When a N-for-O substitution paired with a S-for-O substitution in low quartz (silica) (charge +1, atom: S with 1 N at 1.74 Å and 2 Si at 2.19 to 2.29 Å, part of the defect) is calculated with HSE06 ΔSCF on r²SCAN geometries (remark: such values missed their lab check, which had only other elements), the S 2p core-level binding energy shift relative to substitutional S on the O site in charge state 0 is 3.70 eV.
We ran PBE0-D3(BJ) on r²SCAN+rVV10 geometries on the reaction Si-C + H2 → Si-H + H-C of one molecule with one Si-C bond in amorphous organosilicate dielectric (SiCOH) with a CH$_2$ bridge fraction of 0.25 (model composition Si$_{32}$C$_{16}$O$_{48}$H$_{32}$) (attack at the Si of one SiO2C2 unit, 1.88 Å bond taken as typical, leaving C attached to 2 H and 2 Si at 107°, 108° and 118° to this bond) (remark: the glass is a bond-switching model) and found that its calculated gamma-point energy gap of the simulation cell before exposure to the molecule is 7.13 eV, its calculated cell bandgap at the Γ point with the molecule adjacent, prior to reaction is 7.18 eV, its calculated zone-centre energy gap of the cell at the reaction's saddle point is 6.10 eV and its calculated Γ-point band gap of the product supercell is 7.15 eV.
When C at the [1$\bar{2}$10](20$\bar{2}$1) STGB in hcp Ru (tilt axis [1$\bar{2}$10], boundary plane (20$\bar{2}$1)) (solute coverage of one atom per 0.72 nm²) is calculated with DFT (PBEsol) (remark: the same calculation in r2SCAN missed its lab check), the impurity segregation energy at the preferred site with respect to an interstitial position in bulk Ru (negative = exothermic) is -1.34 eV.
When the reaction Ta(N(CH3)2)N* + H* → TaN* + HN(CH3)2* on N-terminated ε-TaN(10-11) is calculated with rev-vdW-DF2 (remark: this method missed its lab check; the saddle is only one stage's, and another may be higher; a lower path, on which other bonds change too, may exist; DFT didn't follow the whole path), the reaction barrier referenced to the separately adsorbed reactants is 2.41 eV.